{"compound": "baddeleyite (zirconium oxide)", "system": "substitutional C impurity at the O site neighboring a substitutional C impurity at the O site, charge +1, spin 1/2, on the O site with 3 Zr at a mean 2.09 Å and the O site with 3 Zr at a mean 2.09 Å, about C1 symmetry, nucleus: Zr with 6 O at 2.04 to 2.29 Å and 1 C at 2.36 Å, 3.27 Å from the atom with the most spin", "method": "r2SCAN on HSE06 geometries", "remark": "not checked against measurements", "quadrupole coupling eQVzz/h of ⁹¹Zr [MHz]": -26.6}